| crystal | symmetry | functional | remark | mixing enthalpy with respect to Pnma ScAlO₃ and Pnma YAlO₃ [meV/atom] |
|---|---|---|---|---|
| YScAl2O6 | Pmn21 | rMS-RPBEl | doubtful: it includes the strain energy of another functional's geometry | 11.63 |